| crystal | space group | theory | volume [Å³/atom] |
|---|---|---|---|
| Y2CuAl3 | P3m1 | PBEsol | 20 |
| Fe2BaC2 | I4/mmm | r2SCAN | 14 |
| SnInAuAg3 | P3m1 | PBEsol | 19 |
| ZrHf5O6 | P-6 | PBEsol | 12 |